Simulation summary

BaTi3S6 (space group P-31m)
functional: PBE
E_f: -1.6 eV per atom

SrPrAl4 (space group F-43m)
functional: BEEF-vdW
E_f: -0.4 eV per atom

MgMnCu2As2 (space group P4mm)
functional: r2SCAN
E_f: -0.3 eV per atom

LuOF (space group P4/nmm)
functional: r2SCAN+D4
E_f: -4.2 eV per atom

Ti2WB6 (space group C2/m)
functional: r2SCAN
E_f: -0.8 eV per atom

Y3Cu4Si4 (space group Immm)
functional: r2SCAN
E_f: -0.7 eV per atom

NaNi2As2 (space group C2/m)
functional: r2SCAN
E_f: -0.4 eV per atom

Ca3PrPd4 (space group P4/mmm)
functional: r2SCAN
E_f: -0.7 eV per atom

Co5Ir3P4 (space group P-43m)
functional: PBE
E_f: -0.5 eV per atom

SrIBr (space group Pnma)
functional: vdW-DF3-opt2
E_f: -2.0 eV per atom

ErAsSe (space group Pnma)
functional: r2SCAN
E_f: -1.6 eV per atom

BeAl2Te4 (space group I-4)
functional: HSE06+D3
E_f: -0.5 eV per atom